Computed values

Formula & System & Method & Remark & Result \\
\hline
Ti substituting for Ni at the Σ3 (112)[1-10] symmetric tilt grain boundary in CsCl-type NiAl & substituting on the most compressed Ni site, one solute atom per 0.80 nm² & DFT (r2SCAN) & not checked against measurements & E$_{seg}$ relative to a substitutional site in bulk NiAl (negative if bound) 0.07 eV \\
Cu substituting for Ni at the coincidence interface of NiAl(110) with O-terminated α-quartz SiO2(0001) & one solute atom per 1.74 nm², matched at 15:8 surface cells, rotated by 30°, SiO2 strained by 2.9% and 0.8% & RPBE & not checked against measurements; an idealized interface, with no sites tried inside the SiO2; the partner has distorted & impurity segregation energy at the most favourable site with respect to a substitutional lattice site in bulk NiAl (negative = exothermic) -0.98 eV \\
Cl substituting for Al at the coincidence interface of NiAl(110) with Ta-terminated WC-type TaN(0001) & interfacial solute density of one atom per 1.51 nm², 13:20 surface cells in coincidence at 16.1°, TaN side strained by 1.5% and -0.6% & DFT (PBEsol) & not checked against measurements; an idealized interface, with no sites tried inside the TaN; the solute relaxes over 1 Å off that site & impurity segregation energy at the most favourable site with respect to a substitutional lattice site in bulk NiAl (negative = exothermic) -1.77 eV \\